Simulation summary

crystal  space group  system  theory  remark  result
inverse perovskite PbSr3O  -  (100) surface plane, top layer SrPb, then Sr2O  r²SCAN+rVV10  -  work function φ 3.31 eV
La3V2N6  I4/mmm  dilute C solute on N's site  DFT-r2SCAN  -  solution enthalpy at the solid solubility limit 0.62 eV; volume change of the host lattice 3.0 Å³ per solute atom
C12H16AgClN4O6  P-421c  (001) surface, ending in 2 H over 2 H (out of H2O2), 2 C (out of C2N2), 2 H, C2O (out of C4O), half a plane of H, 2 C (out of C4O), 2 N (out of C2N2), 2 O (out of H2O2) and AgCl  r²SCAN+rVV10  -  γ_surf 0.27 J/m²
As2O5  P41212  Cr on As's site, site 4a at 0.72 0.72 0  r²SCAN with HSE06 band edges  -  (+/0) charge transition level above the VBM 1.90 eV; (+/0) charge transition level below the CBM 1.78 eV; (0/-) charge transition level above the VBM 2.94 eV; (0/-) charge transition level below the CBM 0.74 eV
C  Fd-3m  Ag migration by the interstitial mechanism, diamond-cubic, charge +1  DFT-r2SCAN  -  barrier to long-range migration in three dimensions 4.23 eV
orthorhombic InAgS2  -  Ag vacancy defect (VAg), growth conditions giving the lowest defect formation energy  r²SCAN with HSE06 band edges  -  formation energy ΔE_f with the Fermi level at the center of the bandgap 0.62 eV
rhombohedral FeCuO3  R-3, #148  (10-11) surface plane, top layer O, then Cu, O and Fe, from the bulk band edges  DFT-HSE06  -  E_vac − E_CBM 5.50 eV
hexagonal CdS  P6_3mc, #186  neutral S vacancy defect (VS), 2b position, (x, y, z) = (1/3, 2/3, 0.44), S-rich chemical potential  r²SCAN+rVV10  -  unrelaxed defect formation energy 3.78 eV; change in total magnetization 0.0 μB
FeKCs2F6 double perovskite  -  (100) surface plane, top layer half a plane of Cs, then F  r²SCAN+U  -  μ_loc (topmost Fe atoms) 4.06 μB
antifluorite K2PtCl6  Fm-3m  S on Cl's site  r²SCAN+rVV10 with HSE06 band edges  -  (+/0) charge transition level above the VBM 1.17 eV; (+/0) charge transition level below the CBM 1.90 eV; (0/-) charge transition level above the VBM 2.73 eV; (0/-) charge transition level below the CBM 0.34 eV
BaAgTeF  P4/nmm  Dy on Ag's site, in the growth that favours it most  r²SCAN+rVV10 with HSE06 band edges  -  formation energy ΔE_f with the Fermi level at the center of the bandgap 3.84 eV
monoclinic SbAsSe3  P2_1/m, #11  (012) surface plane, top layer half a plane of Se, then As  r²SCAN+rVV10  -  γ_surf 0.24 J/m²
orthorhombic Zr4N  Cmce, #64  (110) surface plane, top layer half a plane of N, then 2 Zr  DFT-r2SCAN  -  isotropic surface stress f (tensile positive) 1.3 N/m
YBO2Se  Cmc21  Se vacancy, in the growth that favours it most  r²SCAN with HSE06 band edges  further charges may be stable  formation energy ΔE_f with the Fermi level at the center of the bandgap 3.34 eV
orthorhombic Li4GeO4  Cmcm, #63  Sb-for-Ge substitution (SbGe)  r²SCAN with HSE06 band edges  -  (+/0) charge transition level above the VBM 3.71 eV; (+/0) charge transition level below the CBM 2.48 eV; (0/-) charge transition level above the VBM 4.68 eV; (0/-) charge transition level below the CBM 1.51 eV
monoclinic InCdAgSe3  Cm, #8  Cd on the In site (CdIn), growth conditions giving the lowest defect formation energy  r²SCAN+rVV10 with HSE06 band edges  further charges may be stable  formation energy ΔE_f with the Fermi level at the center of the bandgap 0.39 eV